vapor-phase conversion of NbF<sub>5</sub> to Nb((CH<sub>3</sub>)<sub>3</sub>CNH)F<sub>4</sub> by protonolysis with (CH<sub>3</sub>)<sub>3</sub>CNH<sub>2</sub> (byproduct HF) by ωB97M-V//ωB97X-D3(BJ) (remark: this method missed its lab check on transition metals' reaction enthalpies) => reaction enthalpy at 298 K 46.2 kJ/mol, Gibbs energy of reaction at 100 °C and 1 bar 53.8 kJ/mol, Gibbs energy of reaction at 200 °C and 1 bar 56.2 kJ/mol, Gibbs energy of reaction at 300 °C and 1 bar 58.6 kJ/mol, Gibbs energy of reaction at 400 °C and 1 bar 60.9 kJ/mol